With rev-vdW-DF2, we obtain for CH₃CH* dissociation to CH₃* + CH* on β-Mo₂N(001) (Mo/N termination) (remark: this method missed its lab check) an activation barrier from the adsorbed reactant of 0.63 eV.
Calculations on an O atom (neighbours Zn at 1.95 Å (which has 4 O), Zn at 2.02 Å (3 O), Zn at 2.05 Å (4 O), Zn at 2.08 Å (4 O); 3.32 Å from the defect) at an O vacancy (charge +1; the missing O was bonded to 4 Zn; nearest metals Zn at 1.8 Å, Zn at 2.0 Å, Zn at 2.2 Å, Zn at 2.7 Å and Zn at 3.6 Å) in amorphous GaZnO_x (Ga/Zn = 1/5) with LAK on r²SCAN geometries (remark: not checked against measurements; a learned potential made the glass; this form is never the stable one in HSE06) yield an isotropic ¹⁷O hyperfine coupling of -27.3 MHz, a principal ¹⁷O hyperfine value (smallest in size) of -21.2 MHz, a principal ¹⁷O hyperfine value (middle in size) of -21.3 MHz and a principal ¹⁷O hyperfine value (largest in size) of -39.4 MHz.
Calculations on substitutional F on the C site complexed with a C vacancy in 4H-silicon carbide in No. 186 (4H polytype, charge +2, spin 1/2, on the quasi-cubic site of C and the quasi-cubic site of C, about C1 symmetry, nucleus: C with 4 Si at 1.87 to 1.89 Å, 1.87 Å from the atom with the most spin) with PBEsol on HSE06 geometries yield an isotropic ¹³C hyperfine coupling a of 21.9 MHz, an axial ¹³C hyperfine coupling b (A∥ = a + 2b) of 5.15 MHz and a net spin on the atom (in its Voronoi cell) of 0.054 electrons.
With r²SCAN, we obtain for an H atom (of a hydroxyl; nearest O at 0.976 and 1.89 Å; its O has Ga at 1.89 Å (which has 5 O), In at 2.18 Å (5 O)) at interstitial H (charge -1; as a hydroxyl; nearest metals Zn at 2.3 Å, Ga at 2.4 Å, In at 2.6 Å, In at 2.6 Å and In at 2.9 Å) in amorphous mixed oxide of indium, gallium and zinc in the atomic proportions 10:1:1 (remark: such values missed their lab check, which had only other elements; a learned potential made the glass; it may ionize in a larger cell; metals trap two of the electrons, and in HSE06 such forms are almost never as stable as charge +1; includes a lasting rearrangement of the glass) a quadrupole coupling C_Q of ²H of 0.258 MHz and a field-gradient asymmetry η of 0.09.
With TASK on r²SCAN geometries, we obtain for SnO₂ (space group P42/mnm) with 1.56% of the O atoms replaced by H (8.6×10²⁰ cm⁻³) (periodic array of neutral dopants, at the undoped r2SCAN lattice, no spin-orbit coupling) (remark: not checked against measurements) a number of free electrons per dopant of 1.
With HSE06 on r²SCAN+rVV10 geometries, we obtain for antipolar orthorhombic (Pbca) ZrO2 (clamped to the polar phase's (001) plane at +1% biaxial strain, in its own lowest orientation) (remark: not checked against measurements) an energy relative to the polar Pca21 film of -8.0 meV per formula unit.
With r²SCAN, we obtain for the bound B–vacancy pair, with the vacancy on the Si site, in tungsten disilicide in No. 139 (B next to 5 Si and 5 W) a vibrational energy ħω of B in the fixed host (lowest of three modes) of 37 meV, a vibrational energy ħω of B in the fixed host (middle of three modes) of 39 meV and a vibrational energy ħω of B in the fixed host (highest of three modes) of 39 meV.
With rev-vdW-DF2, we obtain for AlBrCl₃ on the Al/Sc-terminated (111) surface of Al₃Sc a net Bader charge on the adsorbate of -0.83 e, a work function change on adsorption (one adsorbate per 1.16 nm²) of 0.83 eV and a highest harmonic wavenumber of the adsorbate of 557 cm-1.